the Boltzmann equation for a metal (on r²SCAN's electron-phonon coupling, with PBEsol's spin-orbit correction) run on ZrGeSb (space group P4/nmm), spin-orbit: if heavy finished: phonon-limited resistivity at 300 K in r2SCAN, with any correction for spin-orbit coupling = 24.60 μΩ cm, phonon-limited resistivity at 300 K along the best direction = 18.30 μΩ cm, ratio of the highest to the lowest resistivity by direction = 4.31, mean free path of electrons at 300 K in r2SCAN, with any correction for spin-orbit coupling = 8.5 nm, Drude lifetime of the electrons at 300 K in r2SCAN, with any correction for spin-orbit coupling = 10.6 fs, resistivity at 300 K of a square wire 8 nm wide in r2SCAN, with any correction for spin-orbit coupling = 39.2 μΩ cm
the Boltzmann equation for a metal (on r²SCAN's electron-phonon coupling, with PBEsol's spin-orbit correction) run on BiSc₃Te₂ (space group P6₃/mmc, no. 194), spin-orbit: if heavy finished: phonon-limited resistivity at 300 K in r2SCAN, with any correction for spin-orbit coupling = 34.91 μΩ cm, phonon-limited resistivity at 300 K along the best direction = 28.73 μΩ cm, ratio of the highest to the lowest resistivity by direction = 1.36, mean free path of electrons at 300 K in r2SCAN, with any correction for spin-orbit coupling = 7.9 nm, Drude lifetime of the electrons at 300 K in r2SCAN, with any correction for spin-orbit coupling = 18.8 fs, resistivity at 300 K of a square wire 8 nm wide in r2SCAN, with any correction for spin-orbit coupling = 49.2 μΩ cm
the Boltzmann equation for a metal (on r²SCAN's electron-phonon coupling, with PBEsol's spin-orbit correction) run on B1 hafnium mononitride, spin-orbit: if heavy finished: phonon-limited resistivity at 300 K in r2SCAN, with any correction for spin-orbit coupling = 16.33 μΩ cm, phonon-limited resistivity at 300 K along the best direction = 16.33 μΩ cm, ratio of the highest to the lowest resistivity by direction = 1.00, mean free path of electrons at 300 K in r2SCAN, with any correction for spin-orbit coupling = 4.3 nm, Drude lifetime of the electrons at 300 K in r2SCAN, with any correction for spin-orbit coupling = 3.6 fs, resistivity at 300 K of a square wire 8 nm wide in r2SCAN, with any correction for spin-orbit coupling = 22.7 μΩ cm
phonons alone in r²SCAN, at 300 K run on Mg₂RuY₃ (space group P4/mmm, no. 123), spin-orbit: if heavy finished: phonon-limited resistivity at 300 K in r2SCAN, with any correction for spin-orbit coupling = 29.00 μΩ cm, mean free path of electrons at 300 K in r2SCAN, with any correction for spin-orbit coupling = 8.7 nm
phonons alone in r²SCAN, at 300 K run on ordered Zr₀.₇₅Ti₀.₂₅N (space group Cmmm, no. 65), spin-orbit: if heavy finished: phonon-limited resistivity at 300 K in r2SCAN, with any correction for spin-orbit coupling = 20.16 μΩ cm, mean free path of electrons at 300 K in r2SCAN, with any correction for spin-orbit coupling = 3.6 nm
the Boltzmann equation for a metal (on r²SCAN's electron-phonon coupling, with PBEsol's spin-orbit correction) run on InSn₃Y₂ (space group Amm2, no. 38), spin-orbit: if heavy finished: phonon-limited resistivity at 300 K in r2SCAN, with any correction for spin-orbit coupling = 30.73 μΩ cm, phonon-limited resistivity at 300 K along the best direction = 22.01 μΩ cm, ratio of the highest to the lowest resistivity by direction = 1.81, mean free path of electrons at 300 K in r2SCAN, with any correction for spin-orbit coupling = 5.9 nm, Drude lifetime of the electrons at 300 K in r2SCAN, with any correction for spin-orbit coupling = 7.6 fs, resistivity at 300 K of a square wire 8 nm wide in r2SCAN, with any correction for spin-orbit coupling = 36.1 μΩ cm
phonons alone in r²SCAN, at 300 K run on AlB2-type ScB2 (space group P6/mmm), spin-orbit: if heavy finished: phonon-limited resistivity at 300 K in r2SCAN, with any correction for spin-orbit coupling = 8.65 μΩ cm, mean free path of electrons at 300 K in r2SCAN, with any correction for spin-orbit coupling = 13.5 nm
phonons alone in r²SCAN, at 300 K run on ZnZr₂ (space group I4/mcm, no. 140), spin-orbit: if heavy finished: phonon-limited resistivity at 300 K in r2SCAN, with any correction for spin-orbit coupling = 72.58 μΩ cm, mean free path of electrons at 300 K in r2SCAN, with any correction for spin-orbit coupling = 3.1 nm